adsorbate-free W(110), surface W atom (bonded to 10 W, and to F and B of the adsorbate; 0.1 Å above the adsorbate-free surface's top heavy atom; one of 3 alike) beside intact adsorbed BF3, coverage 0.88 per nm²
functional: r2SCAN on r2SCAN+rVV10 geometries
ground-state QTAIM charge of W: 0.21 e
net Bader charge of the core-ionized tungsten atom, core-hole charge included: -0.37 e
range of initial-state W 4f7/2 core-level shifts among like atoms (max − min): 0.18 eV